InSiTe₃, two-dimensional (2D) nanosheet, in-plane strain: -1.5%, biaxial / PBEsol / electron affinity 4.28 eV
RhAl7 (P-6m2), at 10 GPa / LDA / calculated Eg 0.00 eV
Nb3Ni4 (I4/mmm), -0.75% biaxial strain in the (110) plane / r2SCAN / electronic density of states near the Fermi level (within about 0.2 eV) 0.606 states/eV per atom / strain energy Es 2.027 meV atom⁻¹ / average in-plane stress (σxx + σyy)/2 (tensile > 0) -2.796 GPa
MoNiCl₆ (R3̄) / PBEsol+DMFT / calculated Eg 0.00 eV
MgZn3Se4 (P-43m) / r2SCAN / direction-averaged hole mass mh (harmonic mean) 0.341 mₑ / arithmetic mean of the Voigt and Reuss shear moduli 26.06 GPa / polycrystalline Young's modulus (Hill) 68.43 GPa / stiffness matrix element C11 82.45 GPa / stiffness matrix element C12 50.30 GPa
BiPbSbB₂O₇ (R3), in the unit cell of BaBiSbB₂O₇ / HSE06 / electron effective mass m* 0.60 mₑ
Ni₂Mo₅ (C2/m), pressure: 3 GPa / HSE06 / electronic density of states near the Fermi level (within about 0.2 eV) 0.530 states/eV per atom
Zn₄BeS₃Se₂ (R3m) / PBEsol / heat of formation -0.77 eV/atom
GaAl4As2Sb3 (I-4m2), -1% biaxial strain in the (001) plane / HSE06 / a-axis length 4.182 Å / c-axis lattice parameter 30.14 Å / density 4.364 g/cm^3 / average nearest-neighbor distance 2.564 Å / minimum first-shell distance around As 2.495 Å / longest As–X distance (X = first-shell neighbor) 2.504 Å
GaMnCu₂ (Fm3̄m), ↑↑↓↓ spin order / r2SCAN / largest atomic spin magnetic moment 3.826 Bohr magnetons
C₇H₆FN₃O₄S₂ (P1), (001) biaxial strain, ε = +2.4% / rVV10 / strain energy Es 0.500 meV atom⁻¹ / average in-plane stress (σxx + σyy)/2 (tensile > 0) 0.373 GPa
NbTlNa₂O₄ (I4̄2m), (110) biaxial strain, ε = -1% / r2SCAN / direction-averaged hole mass mh (harmonic mean) 2.051 mₑ / strain energy Es 0.669 meV atom⁻¹ / average in-plane stress (σxx + σyy)/2 (tensile > 0) -0.541 GPa